crystal, space group, case, functional, remark, result
"Hf₀.₅Zr₀.₅O₂ + 6.25 at.% Yb (cation basis), orthorhombic Pbca, antipolar, with 1.56% of O sites empty to balance the dopant charge", -, "fully relaxed Hf₁₅Zr₁₅Yb₂O₆₃ supercell, one special quasi-random structure", HSE06 on r2SCAN+rVV10 geometries, not checked against measurements; 4f levels left out, calculated band gap (counting any defect levels) 5.03 eV
wurtzite AlN, P63mc, "P on Al's site, charge -3, spin 1/2, about C1 symmetry, nucleus: Al with 4 N at 1.85 to 1.90 Å, 5.64 Å from the atom with the most spin", HSE, "this charge is never the stable one; rough, as it's sensitive to the k-mesh; the isotropic part lacks core polarization", isotropic ²⁷Al hyperfine coupling a 9.46 MHz; axial ²⁷Al hyperfine coupling b (A∥ = a + 2b) 0.27 MHz
Cu₂O(100) with 5.6 bridging OH/nm² (model of native copper oxide), -, "reaction [C4H12NSi]* + Ru(tmm)(CO)3 → [C4H12NSi]Ru(tmm)(CO)2* + CO (Ru(tmm)(CO)3 = tricarbonyl(trimethylenemethane)ruthenium) at a full inhibitor layer of bis(dimethylamino)dimethylsilane (bound by SiMe2(NMe2)2 + H* → SiC4H12N* + C2H7N; 1.4 per nm²), lateral cell area: 1.43 nm²", r2SCAN+rVV10, an unconfirmed saddle, Bader charge of the reacting N atom at the transition state -1.42 e; Bader charge of the reacting Ru atom at the transition state 0.87 e; Bader charge of the reacting C atom at the transition state 1.09 e
cubic Al (aluminum), Fm-3m, "jump of one solute Zr atom into a neighboring Al vacancy, hop length 2.83 Å, hop vector (0, 0.5, 0.5) in units of the lattice vectors a, b, c", LAK + a wind-force scattering model, the same calculation in r2SCAN missed its lab check, "electron-wind coefficient K, the wind's effective charge times the resistivity (negative if pushed along the electron flow) (current along the jump) -703 μΩ cm"
the gas-phase dissociative ionization e⁻ + Sn(OH)(dmap) → Sn(dmap) + OH⁺ + 2 e⁻, -, dmap: 1-dimethylamino-2-propoxo, r2SCAN-D4//ωB97X-D3(BJ), not checked against measurements, thermochemical threshold energy at 0 K 17.05 eV
α-cristobalite SiO₂(101) with 4.9 Q³ silanols/nm², -, "O atom (in C4H10AlO4; bonded to 2 O) of the adsorbed product of the step O-AlMe(OiPr)* + O3 → O-Al(OiPr)(CH2-OOOH)* (earlier: AlMe2(OiPr) monomer binds at O-H and loses Me as CH4), θ = 0.61 nm⁻²", r2SCAN+rVV10, the product may have lower forms, shortest bond length O-O 1.39 Å; longest bond length O-O 1.49 Å; height above the adsorbate-free surface's top heavy atom 2.4 Å
the gas-phase dissociative electron attachment e⁻ + YCp2 → YCp⁻ + Cp, -, -, PBE0-D3(BJ)//ωB97X-D3(BJ), not checked against measurements, thermochemical threshold energy at 0 K 3.66 eV
CH₃OH* + F* → CH₃O* + HF* over Mo(110) at an F precoverage of 7.1 per nm², -, simulation cell of 1.12 nm² in the surface plane, r2SCAN+rVV10//rev-vdW-DF2, "the same calculation in rev-vdW-DF2 missed its lab check on clean surfaces' barriers; the layer rearranges into a higher form than its reference, and a lower one may exist; an adsorbed state may be short-lived", reverse activation barrier from the separately adsorbed products 0.54 eV
Cu, Fm-3m, "Cl-O pair (Cl on Cu's site and interstitial O), 108-site supercell", r²SCAN, -, Cl-O distance (in the most stable configuration found) 2.57 Å
gas-phase dissociation TaCl4(dmae)⁺ → TaCl4⁺ + dmae, -, dmae: 2-dimethylaminoethoxo, ωB97M-V//ωB97X-D3(BJ), not checked against measurements, dissociation energy at 0 K 2.79 eV
aqueous Si-N scission with H₃PO₄ as the etching species (Si(OH)₃-N(CH₃)₂ cluster for SiCN), -, "3 additional explicit water molecules, 1 M etchant, associative mechanism", LC-ωPBE-D3(BJ)/SMD//B3LYP-D4, this method missed its lab check; ωB97M-V's Si-N barriers are far below those from measured etch rates, "Gibbs energy barrier at 25 °C (largest rise from the reactants or any minimum reached first) 32.9 kJ/mol; log10 of the Eyring rate per bond in s⁻¹ (25 °C, 1 mol/L of etchant) 7.0"
the reaction cyclo[C(CHC)CCHCHCH]* + O* → cyclo[C(CHC)CCCHCH]* + OH* on Rh(211), -, -, harmonic transition-state theory on rev-vdW-DF2, this method missed its lab check on barriers, "log10 of the forward rate constant in s⁻¹ (200 °C, per site at unit coverages) -2.1; log10 of the forward rate constant in s⁻¹ (300 °C, per site at unit coverages) 0.5; log10 of the forward rate constant in s⁻¹ (400 °C, per site at unit coverages) 2.3; log10 of the backward rate constant in s⁻¹ (300 °C, per site at unit coverages) 0.1"
"AlMe3 adsorbed on bare TiN(111), ending in Ti", -, "molecular adsorption, coverage 1.08 nm⁻²", r2SCAN+rVV10, "this method missed its lab check; the program warned about an electronic state; the slab's magnetism is unchecked; the slab's magnetism is probably much exaggerated; counts from the monomer, though the vapour can be largely dimers; at best metastable, as a reacted form is lower in r2SCAN+rVV10", adsorption energy (negative if bound) -3.01 eV
"isolated Mn atom on defective free-standing ML 1H-NbS₂ (one V_S, upper S sublayer)", -, "relaxed adsorption geometry, approach from above, periodic sheet of 47 atoms", rev-vdW-DF2, -, work function (on the atom's side) 5.78 eV
hexagonal Au₅Sr, P6/mmm, "orientation-averaged, single crystal, diffuse surface scattering (p = 0)", RPBE + a Boltzmann size-effect model, not checked against measurements; its bulk resistivity comes from a calculation that missed its lab check, square-wire resistivity at 295 K (5 nm wide) 46.6 μΩ cm; square-wire resistivity at 295 K (10 nm wide) 32.0 μΩ cm; square-wire resistivity at 295 K (20 nm wide) 24.8 μΩ cm; square-wire resistivity at 295 K (50 nm wide) 20.6 μΩ cm
tetragonal (P42/nmc) HfO2 with Sc on 6.25% of the cation sites and compensating vacancies on 1.56% of the O sites, -, "clamped to the polar phase's (111) plane at 0% biaxial strain, in its own lowest orientation, one quasi-random Hf30Sc2O63 cell", r²SCAN, "not checked against measurements; the tetragonal cell is distorted, and is tetragonal only on average", shortest edge of the pseudocubic cell 5.077 Å; middle edge of the pseudocubic cell 5.120 Å; longest edge of the pseudocubic cell 5.160 Å
"Si₀.₇₅Ge₀.₂₅(001)-2×1 with H surface coverage, in-plane lattice constant fixed to that of Si (ε = −1.0%)", -, "reaction GeH4(g) + H* → GeH3* + H2(g) (exchange with a surface group; the molecule's Ge atom gives one of its own H atoms to the leaving group, and takes the surface's) at a surface Si atom, 2.36 nm² slab cell", rev-vdW-DF2//r2SCAN+rVV10, not checked against measurements; one random arrangement of the alloy; other bonds change too, "reaction energy (from the separated reactants to the separated products) -0.34 eV; reaction energy (from the separated reactants to the adsorbed products, before desorption) -0.38 eV; desorption energy of the gaseous product 0.04 eV"
zinc blende gallium arsenide, -, "Hᵢ–As_Ga center, charge +1, atom: Ga with 4 As at 2.44 to 2.50 Å, 4.0 Å from the defect", PBEsol ΔSCF on r2SCAN geometries, "such values missed their lab check, which had only other elements; one k-point can split like atoms by about 0.3 eV", core-level Ga 2p binding-energy shift (relative to the perfect crystal) 0.27 eV
two-atom system of uncharged He and F in free space, -, "different orbitals for different spins, lowest state found", scalar-relativistic r2SCAN, -, net number of unpaired spins (1.2 Å apart) 1; net number of unpaired spins (1.3 Å apart) 1; net number of unpaired spins (1.4 Å apart) 1; net number of unpaired spins (1.5 Å apart) 1; net number of unpaired spins (1.6 Å apart) 1; net number of unpaired spins (1.8 Å apart) 1
non-crystalline In-Zn oxide of metal composition In:Zn = 1:3, -, "Zn atom (bonded to 4 O; 3.34 Å from the defect) at an O vacancy (charge 0; the missing O was bonded to 2 In and 2 Zn; nearest metals Zn at 1.5 Å, In at 1.9 Å, In at 2.4 Å, Zn at 2.6 Å and Zn at 3.0 Å)", r²SCAN, such values missed their lab check; a learned potential made the glass; it may ionize in a larger cell; includes a lasting rearrangement of the glass, quadrupole coupling C_Q of ⁶⁷Zn 21.6 MHz; field-gradient asymmetry η 0.83
amorphous In-Ga-Zn oxide (In:Ga:Zn = 1:3:2), -, "In atom (bonded to 5 O; 3.02 Å from the defect) at an O vacancy holding one H (charge -1; as H on metal; the missing O was bonded to 2 In, 1 Ga and 1 Zn; nearest metals Ga at 1.8 Å, In at 1.9 Å, Zn at 2.6 Å, In at 3.0 Å and Ga at 3.6 Å)", LAK on r2SCAN geometries, "such values missed their lab check, which had only other elements; a learned potential made the glass; it may ionize in a larger cell; metals trap two of the electrons, and in HSE06 such forms are almost never as stable as charge +1", quadrupole coupling C_Q of ¹¹⁵In -385 MHz
am-Ga₂O₃, -, "O atom (neighbours Ga at 1.85 Å (which has 5 O), Ga at 1.85 Å (5 O), Ga at 1.96 Å (5 O)), no defects, quench #2, broadening = 1 eV, energy calibrated to expt. ZnO peak", r2SCAN with a full core hole, such values missed their lab check; a learned potential made the glass, onset of the O K-edge absorption (where the cross-section reaches 0.25 Mb) 532.78 eV; centroid of the O K-edge absorption (over 528 to 548 eV) 539.28 eV; peak energy of the O K-edge absorption (1st of 3 peaks) 534.5 eV; peak energy of the O K-edge absorption (2nd of 3 peaks) 539.3 eV; peak energy of the O K-edge absorption (3rd of 3 peaks) 547.0 eV
gas-phase dissociation BH3(NHMe2) → BH2(NHMe2) + H, -, -, CCSD(T)//ωB97X-D3(BJ), not checked against measurements, bond dissociation energy at 0 K 4.32 eV
amorphous Al₂O₃ surface with an OH density of 7.2 nm⁻², -, "reaction OH* + Si(nBu)(OH)3 → C4H11O3Si* + H2O (Si(nBu)(OH)3 = butyltrihydroxysilane), lateral cell area: 1.11 nm²", r2SCAN+rVV10, one patch of a glass that a learned potential made; the slab has a lower form, Bader charge of the reacting H atom at the transition state 0.63 e